Simulation summary

formula; space group; functional; phonon free energy at 50 K [meV/atom]; phonon free energy at 100 K [meV/atom]; phonon free energy at 200 K [meV/atom]; phonon free energy at 298 K [meV/atom]; phonon free energy at 600 K [meV/atom]; phonon free energy at 1000 K [meV/atom]
Y3CuGeSe7; P63; r2SCAN; 26; 21; -1; -35; -181; -435
trigonal CaAg2Se2; P-3m1; r2SCAN; 19; 12; -17; -57; -225; -507
triclinic C4H12O14P2Zn; P-1; r²SCAN+rVV10; 181; 180; 174; 163; 109; -5
cubic Ba2FeRuO6; Fm-3m; r²SCAN+U; 55; 53; 43; 24; -73; -259